Calculations on tetragonal Rb2HgGeSe4 [I-42m, No. 121] with r2SCAN yield a hole effective mass mh* harmonically averaged over directions of 0.766 m0.
Calculations on the trigonal RhPt2Ga2 (11-20) surface [P-3m1, No. 164] (thickness t = 8.2 Å) with r2SCAN yield a surface energy σ of 1.6 J/m^2.
With vdW-DF3-opt1, we obtain for rhombohedral Ba3Au4 [R-3, No. 148] an electronic density of states near the Fermi level (within about 0.4 eV) of 0.557 states/eV per atom.
Calculations on an ultrathin sheet of orthorhombic NbMoSe3Te [Pmn21, No. 31] (thickness of 2 layers) with r²SCAN+rVV10 (remark: doubtful) yield an E_vac − EF of 5.7 eV.
With SevenNet-0 (machine-learned potential), we obtain for monoclinic YInSe3 [P21/m, No. 11] an average volume per atom of 32 Å^3/atom.
Calculations on the (010) surface of In4GaTe3Se2 [R3m] (8.4 Å film) with mBEEF (remark: doubtful: it includes the strain energy of another functional's geometry) yield a surface energy σ of 0.1 J/m^2.
With r2SCAN, we obtain for the monoclinic Ca2Pd3Sb2 (100) surface [C2/m, No. 12] (thickness t = 14.9 Å) an E_vac − EF of 3.6 eV.
With r2SCAN, we obtain for orthorhombic NbRu4CuAl4 [Amm2, No. 38] an electronic density of states near the Fermi level (within about 0.2 eV) of 0.316 states/eV per atom.
With PBEsol, we obtain for hexagonal Ni7Cu2 [P-62m, No. 189] a transverse acoustic velocity vT in polycrystalline form of 2.647 km/s and an elastic Debye temperature θD of 403.2 K.
With HISS, we obtain for tetragonal TaW6Mo [P4/mmm, No. 123] an electronic density of states near the Fermi level (within about 0.4 eV) of 0.262 states/eV per atom.
With LDA, we obtain for the (10-10) surface of Ca3STe2 [P63/mmc] (3.7 Å film) (remark: doubtful: it includes the strain energy of another functional's geometry) a surface energy σ of 0.8 J/m^2.
With HISS, we obtain for a neutral Hf-on-vanadium antisite defect in rhombohedral Hf2V3Rh [R-3m, No. 166] (cell size N_atoms = 24) an electronic density of states near the Fermi level (within about 0.4 eV) of 0.467 states/eV per atom.
With LDA, we obtain for a neutral Sc vacancy defect (6-fold site) in monoclinic CsSc3Cu2Te6 [C2/m, No. 12] (36-atom supercell, referenced to the pure elements) (remark: doubtful: it includes the strain energy of another functional's geometry) a formation enthalpy of 4.7 eV.
With r2SCAN, we obtain for Mn incorporated on the vanadium sublattice in tetragonal V4Al5 [I4/mmm, No. 139] (1 of 12 replaced) (remark: doubtful: the cells may be in different spin or electronic states, so their differences needn't come from the stated change) an energy of substitution of -0.5 eV.
Calculations on monoclinic RuSnSe [P21/c, No. 14] with HSE06 (remark: doubtful: it includes the strain energy of another functional's geometry) yield an enthalpy of formation of -0.3 eV atom⁻¹.
Calculations on orthorhombic ZrPd2Cu [Pmmn, No. 59] with HISS+SOC yield a theoretical E_gap of 0.0 eV.
With r2SCAN, we obtain for a neutral Ba vacancy defect in orthorhombic BaPd2Al5 [Immm, No. 71] (cell size N_atoms = 32) an electronic density of states near the Fermi level (within about 0.4 eV) of 0.359 states/eV per atom.
Calculations on a neutral Zr vacancy (site 2 of 2) in Zr2TiRuN4 [P21/m] (32-atom cell) with HSE06 yield an electronic density of states near the Fermi level (within about 0.4 eV) of 0.153 states/eV per atom.
With r2SCAN, we obtain for the cubic TaW (110) surface [Fd-3m, No. 227] (thickness t = 6.8 Å) an average distance from each atom to its closest neighbor of 2.736 angstrom, a slab thickness d between the centres of the outermost atoms of 4.609 angstrom and a shortest interatomic distance of 2.703 angstrom.
With HSE06, we obtain for the hexagonal SrHOI (11-20) surface [P63mc, No. 186] (thickness t = 4.2 Å) a theoretical lowest direct bandgap of 5.023 eV.
Calculations on the cubic LaFeF6 (001) surface [Fm-3m, No. 225] (thickness t = 12.8 Å) with HSE06 yield a surface energy σ of 0.5 J/m^2.
Calculations on a film, in (11-20) orientation, of Pt2Al3 (≈8 Å thick, Al → Ga substitution at the outermost Al sites) with PBEsol yield an electronic density of states near the Fermi level (within about 0.2 eV) of 0.283 states/eV per atom.
With PBEsol+DMFT, we obtain for C incorporated on the N sublattice in hexagonal Ni3N (1 of 6 replaced) a largest paramagnetic-state d-shell local moment at long times of 0.100 μ_B and a largest unscreened (instantaneous) d-shell local moment of 1.076 μ_B.
With r²SCAN+D3(BJ)-ATM, we obtain for an ultrathin sheet of 2H-VSe2 (thickness of 3 layers) an E_vac − E_CBM of 5.3 eV.